A Ti interstitial (Tiᵢ) in TiGe₂O₆ (#15) (at the allowed chemical potentials that minimize its formation energy) was studied in r2SCAN with HSE06 band edges (remark: further charges may be stable), where its formation energy with Fermi level in mid gap equals -0.29 eV.